DFT results

Crystal  Case  Theory  Result
aqueous [Cu(C3H3N2)2]⁻  linear, singlet, ligand bound by 2 ring N; ligand, in any protonation state: imidazole  B3LYP-D4/C-PCM with no outer waters  Cu–N_ring bond distance 1.878 Å
[Cu(C₇H₆N₂)(OH)](aq)  linear, singlet, ligand bound by 1 ring N, protonated at ring N; ligand, in any protonation state: benzimidazole  B3LYP-D4/C-PCM with no outer waters  Cu–N_ring bond distance 1.887 Å; r(Cu-OH) 1.844 Å